Computed values

[r2SCAN with a full core hole] amorphous InGaZnO4 of low density (5.24 g/cm³), O atom (neighbours Ga at 1.84 Å (which has 4 O), In at 2.11 Å (5 O), In at 2.12 Å (4 O); 2.98 Å from the defect) at an O vacancy (charge +2; the missing O was bonded to 2 In and 2 Zn; nearest metals Zn at 2.3 Å, In at 2.5 Å, Zn at 3.1 Å, Ga at 3.3 Å and In at 3.3 Å), 1 eV broadening, energy scale calibrated to ZnO's measured peak (remark: such values missed their lab check; a learned potential made the glass): onset of the O K-edge absorption (where the cross-section reaches 0.25 Mb) = 531.81 eV, centroid of the O K-edge absorption (over 528 to 548 eV) = 538.12 eV, peak energy of the O K-edge absorption (1st of 2 peaks) = 533.1 eV, peak energy of the O K-edge absorption (2nd of 2 peaks) = 535.6 eV